DFT results

compound; symmetry; case; method; result; measured
SnBi4As3; R3m; -; r2SCAN meta-GGA; magnetic moment per atom 0.00 μB per atom; -
Dy2RhAg(331) surface; Fm-3m; -; r2SCAN meta-GGA; surface energy 1.17 J/m²; -
ZrAuIn; F-43m; temperature: 300; derived from AMSET without the carriers' screening of phonons (r2SCAN's bands fitted to HSE06's, with spin-orbit coupling), and from the phonons' Boltzmann equation (r2SCAN); peak p-type ZT at 900 K with the lattice thermal conductivity scaled from 300 K 1.06; -
AgGa3; Pm-3m; -; r2SCAN meta-GGA; "theoretical density 7.45 g cm⁻³; formation energy with respect to competing phases 147 meV/atom; crystal binding energy relative to isolated atoms 2.70 eV atom⁻¹; DOS at EF 0.41 per eV per atom"; -
Be15CrO16; P-4m2; -; PBEsol+U, on the structure from r2SCAN+U, of the electrons alone, at long wavelengths; "optical refractive index 1.870; birefringence Δn 0.078"; -
FeVO4; C2/m; -; r2SCAN+U; E_form -2.04 eV atom⁻¹; FeVO4 (P-1): formation enthalpy = -277.72 kcal/mol (298 K)
K23Bi9O24; Cm; -; r2SCAN+rVV10; calculated VBM–CBM gap 1.45 eV; -
Ba3SiO; I4/mcm; -; r2SCAN meta-GGA; average volume per atom 30.9 A^3/atom; -
Be3BAs4; I-42m; -; r2SCAN meta-GGA; magnetic moment per atom 0.00 μB per atom; -
Os8Ga4Sn3Ge6; C2/c; -; r2SCAN meta-GGA; E_form -0.02 eV atom⁻¹; -
Pt2ThSe4; C2/m; -; r2SCAN+rVV10; E_form -0.89 eV atom⁻¹; -
TiCoB; Cmcm; -; r2SCAN meta-GGA; E_form -0.68 eV atom⁻¹; -